Compound	Symmetry	Case	Method	Remark	Result
TiPt₂Al	-	(110) surface slab, approximately 8 Å thick	PBEsol	-	near-Fermi-level density of states (DOS, window half-width ≈ 0.2 eV) 0.901 states/eV per atom
tetragonal ScSbSe (110) surface	P4/nmm, No. 129	8.0 Å thick	PBEsol	-	near-Fermi-level density of states (DOS, window half-width ≈ 0.2 eV) 0.633 states/eV per atom
hexagonal Ti₃Cu₄Si₂	P6̄2m, No. 189	-	LDA	-	near-Fermi-level density of states (DOS, window half-width ≈ 0.2 eV) 0.478 states/eV per atom
tetragonal RhPt₂Al₃	P4/mmm, No. 123	-	v2-sregTM	-	near-Fermi-level density of states (DOS, window half-width ≈ 0.2 eV) 0.377 states/eV per atom
Ca3AgIn2	P4/mmm	(110) surface, 13.1 Å film	r2SCAN+SOC	doubtful	near-Fermi-level density of states (DOS, window half-width ≈ 0.2 eV) 0.515 states/eV per atom
TaWMo2	-	(010) film, about 9 Å thick (on the ordered crystal's own axes)	LDA	-	near-Fermi-level density of states (DOS, window half-width ≈ 0.2 eV) 0.696 states/eV per atom
Sc3RhAl3Si2	P-62m	(10-10) surface, 5.7 Å film	r²SCAN	-	near-Fermi-level density of states (DOS, window half-width ≈ 0.2 eV) 0.484 states/eV per atom
orthorhombic Fe₂GeO₅ (010) surface	Cmcm, No. 63	9.8 Å thick	r2SCAN+rVV10	-	near-Fermi-level density of states (DOS, window half-width ≈ 0.2 eV) 0.113 states/eV per atom; near-EF spin polarization -12.97 %; maximum local spin moment 3.941 μB